Mo3SeS5 in No. 8 was studied in GLLB-SC (remark: doubtful), where its mean electron mass equals 0.94 m_e.
Within r2SCAN, InGa3Al2P6 in No. 5 (remark: doubtful) is found to have a mean electron mass of 0.37 m_e.
Within PBEsol, In3GaAl4O12 in R3 is found to have a mean electron mass of 0.30 m_e.
An ultrathin sheet of rhombohedral bismuth triselenide (2L) was studied in PBE+D3(BJ), where its mean electron mass equals 0.10 m_e.
Re3Te2Se2Br in P-1 was studied in PBE+D3(BJ), where its mean electron mass equals 1.05 m_e.
In2Al5AsSb6 in No. 8 was studied in LDA, where its mean electron mass equals 0.06 m_e.
In4AlGa3S4Se4 in No. 6 was studied in PBE+D3(BJ), where its mean electron mass equals 0.14 m_e.
ordered In0.8Al0.2N in No. 12 was studied in PBEsol, where its mean electron mass equals 0.11 m_e.